First-principles data

(001)-oriented orthorhombic W₆Mo surface [Fmmm], 15.6 Å slab by AM05 -> work function Φ 4.4 eV
B20 nickel monosilicide [P2₁3] by DFT-r2SCAN -> unit-cell edge length a 4.465 Å, density 6.476 g/cm^3, mean nearest-neighbor separation 2.334 Å, shortest nearest-neighbor distance 2.334 Å [experiment: NiSi (B31 (MnP type), Pnma): density = 5.86 g/cm³]